Simulation summary

DFT-r2SCAN run on InGaZnO4 (amorphous), O atom (bonded to 2 In, 1 Ga and 1 Zn; 3.46 Å from the defect) at an O vacancy holding one H (charge +1; as H on metal; the missing O was bonded to 2 In, 1 Ga and 1 Zn; nearest metals Ga at 2.0 Å, In at 2.3 Å, Zn at 2.3 Å, In at 2.4 Å and Zn at 3.3 Å) (remark: such values missed their lab check; a learned potential made the glass) finished: oxygen-17 quadrupolar coupling C_Q = 1.85 MHz, quadrupolar asymmetry parameter η_Q = 0.56